First-principles data

Zn4Pt2Rh in I4/mmm, No. 139; r2SCAN meta-GGA; average Bader volume of Rh 17.4 Å^3; average Bader volume of Pt 20.3 Å^3; average Bader volume of Zn 12.2 Å^3
GaPtLu in Pnma, No. 62; r2SCAN meta-GGA; average Bader volume of Lu 14.2 Å^3; average Bader volume of Pt 26.1 Å^3; average Bader volume of Ga 15.3 Å^3
IrRh2Cr in P4/mmm, No. 123; r2SCAN meta-GGA; average Bader volume of Cr 9.3 Å^3; average Bader volume of Rh 14.3 Å^3; average Bader volume of Ir 16.6 Å^3
U2FeAl20 in I-42m; r2SCAN meta-GGA; average Bader volume of U 23.4 Å^3; average Bader volume of Fe 35.4 Å^3; average Bader volume of Al 15.9 Å^3